Calculated properties

* the gas-phase reaction Al(CH3CH(CH3)O)(CH3)2 + Si(OCH3)(OSiH3)3 → Al(OSi(OSiH3)3)(CH3CH(CH3)O)(CH3) + C2H6, second reactant: a molecular model of a methoxy group; surface modeled: silica: ωB97X-D3(BJ) internuclear distance R(C–C) of the bond created in the second product 1.53 Å, C–C Mayer bond order (newly formed bond, second product) 1.09, Hirshfeld net atomic charge on the carbon atom at the site of reaction in the second product -0.12 e
* gaseous CF2=CH⁺, triplet, cation of: 2,2-difluorovinyl radical: ωB97X-D3(BJ) (remark: a ground state's spin is unsure) separation between the carbon atoms 1.401 Å, C-H bond distance 1.087 Å, C-F bond distance 1.261 Å
* reactant complex for Al(CH3)3 + Si(OCH3)(OSiH3)3 → Al(OSi(OSiH3)3)(CH3)2 + C2H6 in the gas phase, singlet; second reactant: a molecular model of a methoxy group; surface modeled: silica: ωB97X-D3(BJ) C–C distance (bond formed in the reaction) 3.33 Å, MBO(C–C) for the bond made in the reaction 0.00
* gaseous C2H3⁺, singlet, cation of: vinyl radical: ωB97X-D3(BJ) separation between the carbon atoms 1.254 Å, shortest C–H bond length 1.085 Å, max. C-H bond distance 1.101 Å